Simulation summary

When famatinite Cu3SbS4 in I-42m is calculated with DFT-PBEsol, the electronic DOS in a window of about ±0.4 eV centered on the Fermi energy is 0.327 states/eV per atom.
We ran PET-OMat-S (machine-learned potential) on the (11$\bar{2}$0) surface plane of Pb$_{2}$SnSTe$_{2}$ in P3m1, no. 156 (6.6 Å film) and found that its surface energy γ is 0.3 J/m^2.
When RuPdSb in F$\bar{4}$3m, no. 216 is calculated with DFT-HSE06, the bulk modulus B$_{0}$ is 168 GPa.
We ran HISS on the (11$\bar{2}$0) surface plane of Pt$_{2}$NiCuAl$_{6}$ in P3m1, no. 156 (8.3 Å film) and found that its electronic DOS in a window of about ±0.2 eV centered on the Fermi energy is 0.278 states/eV per atom.
When a substitutional Pb impurity at the Sn site in CoSn$_{2}$ in I4/mcm, no. 140 (1 in 16) is calculated with DFT-HSE06, the substitutional energy is 0.6 eV.
When Mg5NiRh5P in C2/m (middle pair) is calculated with DFT-r2SCAN, the minimum distance between the two nickel atoms is 3.482 Å.
We ran r2SCAN+D4 on a neutral In vacancy (site 5 of 7) in In$_{7}$N$_{6}$As in P1, no. 1 (28-atom cell) and found that its electronic DOS in a window of about ±0.4 eV centered on the Fermi energy is 0.244 states/eV per atom.
We ran DFT-r2SCAN on Mg$_{2}$La$_{3}$In in P4/mmm, no. 123 and found that its average volume per atom is 31 Å³ per atom.
When ZrOHBr in R3m, no. 160 is calculated with rev-vdW-DF2, the reciprocal of the direction-averaged inverse hole effective mass is 1.664 m₀.
We ran DFT-HSE06 on a substitutional Ge impurity at the In site in InAl$_{3}$B$_{2}$P$_{6}$ in P1, no. 1 (1 in 4) and found that its substitutional energy is 0.8 eV.
We ran DFT-PBEsol on the (10$\bar{1}$0) surface plane of Fe$_{2}$Ge in P$\bar{6}$2m, no. 189 (17.1 Å film) and found that its electronic DOS in a window of about ±0.2 eV centered on the Fermi energy is 0.767 states/eV per atom, its spin polarisation near the Fermi level is -57.48 % and its maximum local spin moment is 2.550 μB.
We ran r2SCAN-L on a substitutional N impurity at the O site (site 1 of 9) in GaAlO$_{3}$ in Cm, no. 8 (1 in 27) and found that its total magnetic moment per cell is 1 μB and its maximum local spin moment is 0.580 μB.
We ran DFT-r2SCAN on a neutral Fe vacancy in cryolite-type Na$_{3}$FeF$_{6}$ (40-atom cell, from the pure elements) (remark: doubtful) and found that its formation energy E$_{f}$ is 11.9 eV.
We ran HSE12s on the (010) surface plane of In$_{2}$B$_{2}$PAs$_{3}$ in Cm, no. 8 (7.5 Å film) and found that its calculated lowest direct bandgap is 0.945 eV.
When the (10$\bar{1}$1) surface plane of Ca$_{2}$SF$_{2}$ in P$\bar{3}$m1, no. 164 (9.0 Å film) is calculated with r2SCAN+D3(BJ), the surface energy γ is 1.5 J/m^2.
We ran DFT-PBEsol on a neutral Zr vacancy (site 1 of 2) in Zr$_{3}$In in I4/mmm, no. 139 (36-atom cell) and found that its electronic DOS in a window of about ±0.4 eV centered on the Fermi energy is 0.973 states/eV per atom.
When an atomically thin sheet of ZrSn$_{2}$S$_{2}$Se$_{4}$ in C2/m, no. 12 (2 layers) is calculated with HISS, the calculated lowest direct bandgap is 1.831 eV.
We ran r2SCAN+SOC on a cadmium-for-calcium substitution in antiperovskite TlCa3N (1 in 24) (remark: doubtful: it includes the strain energy of another functional's geometry) and found that its substitutional energy is 1.5 eV.
When the (10-10) surface of Ta4W2Mo3 in P-3m1 (7.8 Å film) is calculated with SevenNet-l3i5 (machine-learned potential), the surface energy γ is 3.2 J/m^2.
We ran DFT (LDA) on a substitutional As impurity at the P site (site 2 of 2) in HgP$_{2}$ in Cm, no. 8 (1 in 24) (remark: doubtful: it includes the strain energy of another functional's geometry) and found that its substitutional energy is 0.2 eV.
We ran r2SCAN+D3(BJ) on the (001) surface of PtPS in P213 (5.8 Å film) and found that its surface energy γ is 0.5 J/m^2.
When CuNb$_{2}$O$_{6}$ in P$\bar{1}$, no. 2 is calculated with DFT-PBEsol (remark: not the ground state), the Hill shear modulus is 50.08 GPa, the VRH Young's modulus is 129.7 GPa, the maximum local spin moment is 0.606 μB, the Poisson's ratio ν$_{H}$ in the Hill approximation is 0.295, the longitudinal acoustic velocity (polycrystalline average) is 5.782 km/s and the polycrystalline shear wave velocity is 3.116 km/s.
When a neutral O vacancy (4-fold site) in Sr$_{2}$MgRhO$_{6}$ in I4/m, no. 87 (30-atom cell, from the pure elements) is calculated with DFT-PBEsol (remark: not the ground state), the formation energy E$_{f}$ is 1.5 eV.
We ran DFT-PBEsol on In$_{5}$NP$_{2}$As$_{2}$ in Cm, no. 8 (remark: without LO-TO splitting) and found that its highest Γ-point phonon frequency is 493 1/cm.